Calculated properties

compound; case; theory; remark; infrared intensity (per cell, field normal to the surface) [km/mol]
AlN(10-10), with one NH2 on each top Al and one H on each top N; band of the symmetric N-H stretch of weakly hydrogen-bonded NH2 bonded to Al (3 modes per cell) at the reacting site before the step N-H* + Hf(NEtMe)4 → N-Hf(NEtMe)3* + HNEtMe, 0.9 nm² cell; PBEsol; not checked against measurements; 0.4
amorphous SiO₂ with a surface OH density of 4.1 nm⁻²; band of the antisymmetric C-H stretch of CH3 bonded to O (4 modes per cell) at the reacting site after the step O-H* + SiPh(OMe)3 → O-SiPh(OMe)2* + MeOH, cell area 1.5 nm²; rev-vdW-DF2; "not checked against measurements; one small patch, and a learned potential made the glass; the product may have lower forms"; 25